| compound | symmetry | system | theory | calculated max. energy gap near E_F [eV] | calculated ε(lowest unoccupied) − ε(highest occupied) [eV] |
|---|---|---|---|---|---|
| Si5GeN8 | Cc | - | DFT-LDA | 4.054 | 4.054 |
| Zn5S4Se | I-4, no. 82 | neutral Se-on-S antisite defect, 30-atom supercell | LAK | 2.824 | 2.824 |
| Mg4GeSiO8 | P3m1, no. 156 | neutral native Ge interstitial, 28-atom supercell | PBE0@PBE | 3.140 | 3.140 |
| SnSi5C6 | P3m1, no. 156 | - | PBE0@PBE | 2.250 | 2.250 |